DFT results

Formula, Space group, Theory, Remark, Average electron effective mass [m0]
monoclinic sodium thallium sulfide (NaTlS5), Cm, HLE16, -, 1.17
rhombohedral BaSr2Ga3Sn3H3, R3, PBEsol, doubtful, 0.25
orthorhombic calcium indium sulfide (CaIn2S4), Cccm, LMBJ, -, 0.38
monoclinic ScInSb2Se6, Pm, mBJ, -, 0.54